DFT results

Compound, Symmetry, Case, Functional, Remark, Result
SrPbZrTiO6, F-43m, -, PBE, -, mean atomic volume 13.4 Å³ per atom
CsCl-type TiOs, -, -, PBEsol, -, "near-Fermi-level density of states (DOS, window half-width ≈ 0.2 eV) 0.213 states/eV per atom"
CdSnAs2, "R-3m, no. 166", -, SevenNet-l3i5 (machine-learned potential), -, B_0 62 GPa
P, "Cmce, no. 64", P = 1 GPa, PBE+D3(BJ), -, "near-Fermi-level density of states (DOS, window half-width ≈ 0.2 eV) 0.076 states/eV per atom"
LaYO3, P3m1, at 10 GPa, PW91, without LO-TO splitting, maximum zone-center phonon frequency (no LO-TO splitting) 520 cm-1
Pt5Pd3Si8, "Pm, no. 6", P = 3 GPa, PBEsol, -, maximum first-shell bond length around palladium 2.875 Å; relative volume change -1.540 %
In3BN4, P3m1, -, PBE, -, mean atomic volume 13.8 Å³ per atom
Ga4Al3As7, Cm, Cm order with 52% unlike pairs, r2SCAN, -, mean atomic volume 22.8 Å³ per atom